DFT results

Calculations on the entrance-channel complex of the gas-phase Al(CH<sub>3</sub>)<sub>2</sub>Cl + CH<sub>3</sub>SH → Al(CH<sub>3</sub>S)(CH<sub>3</sub>)<sub>2</sub> + HCl protolysis (spin singlet) with ωB97X-D3(BJ) yield an entropy relative to the separated reactants at 298 K and 1 bar of -160.6 J/(mol K) and a Hirshfeld charge of the first reactant fragment of -0.30 e.
With DD-RSH-CAM, we obtain for magnesium-site platinum (PtMg) in ordered Mg<sub>0.25</sub>Zn<sub>0.75</sub>Se (P-43m, #215) (ordered alloy) (remark: spin-orbit coupling matters here, and is left out; less sure for a partly filled d or f shell) a trap level E<sub>t</sub> − E<sub>v</sub> (+/0) of 1.05 eV, a trap depth E<sub>c</sub> − E<sub>t</sub> (+/0) of 2.32 eV, a trap level E<sub>t</sub> − E<sub>v</sub> (0/-) of 2.15 eV and a trap depth E<sub>c</sub> − E<sub>t</sub> (0/-) of 1.22 eV.